Calculations on an In atom (neighbours O at 2.02, 2.08, 2.10, 2.27 and 2.35 Å; nearest metal In at 3.28 Å; 6.81 Å from the defect) at an O vacancy holding one H (charge 0; as H on metal; the missing O was bonded to 2 In and 1 Zn; nearest metals In at 1.8 Å, In at 2.0 Å, In at 2.6 Å, Ga at 3.2 Å and Ga at 3.3 Å) in amorphous InGaZnO4 generated with a cooling rate of 270 K/ps with HSE06 on r2SCAN geometries (remark: a learned potential made the glass; this form is never the stable one in HSE06) yield a site-projected s spin magnetisation (PAW sphere) of 0.002 electrons, a l = 1 projected spin population in the atom's PAW augmentation sphere of 0.001 electrons and a d component of the site-projected spin magnetisation (PAW sphere) of 0.000 electrons. With r2SCAN+rVV10, we obtain for a single Mo adatom on α-cristobalite SiO2(101) with 4.9 F per nm² (no chemical reaction with the support) (remark: this method missed its lab check; rests on an intact structure that is metastable against reacting with the surface) an E_bind vs. free atom (> 0 if bound) of 0.21 eV. With transition-state theory on rev-vdW-DF2//r2SCAN+rVV10, we obtain for the reaction HfCl4 → HfCl3* + Cl* at a full inhibitor layer of benzenethiol (bound by PhSH + OH* → C6H5S* + H2O; 4.2 per nm²) on amorphous HfO2 with 6.7 OH/nm² (1.19 nm² slab cell, gas phase at 10 Pa) (remark: not checked against measurements; one patch of a glass that a learned potential made; with estimated vibrations) a log10 of the forward rate constant from the adsorbed state (s⁻¹) at 250 °C of 3.5.